r2SCAN+rVV10 shifted to the HSE06 gap predicts that TaH₆C₂O₂Br₃ in P1̄ has a refractive index extrapolated to infinite wavelength of 1.93, an optical permittivity ε_opt of 3.71, a real part of the complex refractive index at 589 nm of 2.00, a birefringence Δn at long wavelengths of 0.215, a birefringence at 589 nm of 0.280 and a reciprocal dispersive power of 14. r²SCAN gives Cs2Sr(TeO3)2 in R-3m an O 2p PDOS per atom integrated over occupied states of 5.1 and an occupied O 2p band centre relative to the VBM of -1.79 eV. HSE gives FrKNaBi in P3̄m1 a calculated minimum vertical gap between the valence and conduction bands of 0.34 eV and a calculated band gap including spin-orbit coupling of 0.00 eV. r2SCAN+rVV10 predicts that SrCaNi in P2₁/m has a B0 of 20 GPa. HSE gives RbNaLi₆Si₂O₈ in C2/m a calculated minimum vertical gap between the valence and conduction bands of 6.68 eV and a calculated band gap including spin-orbit coupling of 6.63 eV. r2SCAN+rVV10 gives Y₄GeSbSe₂ in P2/m (remark: metallic, and in good metals electrons carry most of the heat) a B/G of 1.54, a longitudinal sound velocity of 4.90 km s⁻¹, a shear wave velocity of 2.89 km s⁻¹, a Debye velocity of 3.21 km s⁻¹, a Debye temperature θD of 323 K and a glass limit of κ_lat of 0.68 W/mK. Measurements on Sr4Ta2O9 (cubic) find a band gap of 4.81 eV (powder). GW (G0W0@r2SCAN) predicts that Sr₄Ta₂O₉ in P6₃/m has a calculated energy band gap of 6.73 eV. r²SCAN predicts that Pd2Zn3Al in C2/c has a σ_abs/V for a small spherical nanoparticle in water at λ = 400–700 nm of 20 μm²/μm³ and a σ_abs/V for a small spherical nanoparticle in water at λ = 700–1350 nm of 3.9 μm²/μm³.